Simulation summary

Task: estimate the HSE06 result for Mn on Ga's site next to Sc on Ga's site in wurtzite GaN (space group P63mc) (charge -1, spin 5/2, about Cs symmetry, nucleus: Ga with 4 N at 1.90 to 1.96 Å, 3.19 Å from the atom with the most spin, mean of 2 alike).
Answer: ⁶⁹Ga nuclear quadrupole coupling eQV_zz/h -13.0 MHz, asymmetry parameter of the electric-field-gradient (EFG) tensor 0.21, spin density integrated over the atom's Voronoi cell 0.010 electrons, s-projected spin magnetization within the atom's PAW sphere 0.002 electrons, p-projected spin magnetization within the atom's PAW sphere 0.003 electrons and atomic d spin population ρd (PAW sphere) 0.003 electrons

Q: What does DD-PBE0 on HSE06 geometries give for Ti on Ga's site next to Zn on Ga's site in beta-Ga2O3 (space group C2/m) (charge +1, spin 1/2, on the Ga site with 4 O at a mean 1.84 Å and the Ga site with 6 O at a mean 2.00 Å, about C1 symmetry, nucleus: Ga with 4 O at 1.81 to 1.91 Å, 1.91 Å from the atom with the most spin)?
A: The ⁶⁹Ga nuclear quadrupole coupling eQV_zz/h is 31.5 MHz and the spin density integrated over the atom's Voronoi cell is -0.006 electrons.